DD-PBE0 on HSE06 geometries run on m-ZrO2, point defect La_{Zr}, charge 0, spin 1/2, about C1 symmetry, nucleus: Zr with 7 O at 2.01 to 2.34 Å, 2.12 Å from the atom with the most spin (remark: a lower, rearranged state exists) finished: ⁹¹Zr nuclear quadrupole coupling constant (NQCC) = -44.2 MHz, spin density integrated over the atom's Voronoi cell = -0.014 electrons